Computed values

Within transition-state theory on rev-vdW-DF2//r²SCAN+rVV10, TiBr4 adsorbed on amorphous SiO2 with 4.1 OH per 100 Å² of surface (surface cell area 1.45 nm², p = 10 Pa) (remark: not checked against measurements; one patch of a glass that a learned potential made; the reference surface relaxed to a lower form; the slab has a lower form) is found to have a log10 of the fractional coverage of physisorbed or chemisorbed intact molecules in equilibrium with the gas at 250 °C, not counting reactions of -8.6.